Simulation summary

When NiAg5Al2 [P4/mmm] is calculated with DFT-r2SCAN, the 300 K resistivity of 8-nm-wide square nanowires calculated with the r²SCAN functional is 18.1 μΩ·cm.
We ran r2SCANh on Li5Sc4ZrIr4AlSn5 [I-4] and found that its computed band-gap energy (incl. SOC) is 1.05 eV, its ρ is 8.27 g cm⁻³ and its signed distance to the hull of all other phases (positive above) is 37 meV atom⁻¹.
When CdGaAsS [Pca2_1] is calculated with DFT-HSE06, the computed direct gap E_g^dir is 1.72 eV.
We ran HSEsol on Ruddlesden-Popper Ca3Ti2O7 and found that its magnetic moment per atom is 0.00 μ_B/atom.
When orthorhombic strontium stannate [Pnma] is calculated with DFT-HSE06, the computed VBM–CBM gap is 3.54 eV. As measured, it has an optical gap of 3.88 eV (298 K, direct allowed transition, undoped, UV-visible absorption).
When the (102) facet of Cu3Al [Pmmn] is calculated with DFT-r2SCAN, the WF is 4.77 eV.
We ran r2SCAN+rVV10 on BiCdI2 [P-3m1] (temperature: 300) and found that its lattice thermal conductivity along the most conductive direction at 300 K (BTE, r2SCAN) is 1.25 W/(m·K), its isotopically pure average lattice thermal conductivity at 300 K (r2SCAN, BTE) is 0.92 W/(m·K), its four-phonon contribution to the total scattering rate of heat-carrying phonons at 300 K (BTE, r2SCAN) is 13.0 %, its phonon MFP at 50% of cumulative κ_L at 300 K from the Boltzmann transport equation with r2SCAN is 10.6 nm, its κ_lat along the a axis at 300 K from the phonon Boltzmann equation in r2SCAN is 1.25 W/(m·K) and its lattice contribution to the thermal conductivity along b at 300 K (Boltzmann transport, r2SCAN meta-GGA) is 1.25 W/(m·K).
We ran DFT-r2SCAN on Ca2Pt3O8 [R-3m] and found that its ε_∞ (r2SCAN) is 5.20.